amorphous InGaZnO4 with 6.9 OH per nm², N atom (in C6H17N2OZr; bonded to 2 C and Zr, and to Ga of the surface) of the adsorbed product of the step O-Zr(NEtMe)3* + H2O → O-Zr(NEtMe)2(OH)* + HNEtMe (earlier: Zr(NEtMe)4 binds at O-H and loses NEtMe as HNEtMe), coverage 0.86 per nm² by r2SCAN ΔSCF on r2SCAN+rVV10 geometries (remark: not checked against measurements; one small patch, and a learned potential made the glass; the surface is metastable, as it has a lower form; the product may have lower forms) → N 1s binding energy minus that of N bonded to 2 C and Zr in gas-phase Zr(NEtMe)4 0.82 eV, initial-state part of the N 1s shift (relative to N bonded to 2 C and Zr in gaseous Zr(NEtMe)4) 1.65 eV, final-state (screening) part of the N 1s shift (relative to N bonded to 2 C and Zr in gaseous Zr(NEtMe)4) -0.83 eV
a-In–Ga–Zn–O with cation ratio In:Ga:Zn = 1:2:1, In atom (with a share of the trapped electrons; neighbours O at 2.11, 2.19, 2.34 and 2.43 Å; H at 2.22 Å; nearest metal Ga at 2.60 Å; 2.13 Å from the defect) at an O vacancy holding one H (charge -1; as H on metal; the missing O was bonded to 1 In, 1 Ga and 1 Zn; nearest metals Ga at 1.7 Å, In at 2.1 Å, Zn at 2.5 Å, Ga at 2.9 Å and Ga at 3.1 Å) by LAK ΔSCF on r2SCAN geometries (remark: not checked against measurements; a learned potential made the glass; it may ionize in a larger cell; metals trap two of the electrons, and in HSE06 such forms are almost never as stable as charge +1; without the cell's charged background, about 0.2 eV higher per unit of positive charge) → In 3d binding energy relative to the average for indium in the defect-free film -0.62 eV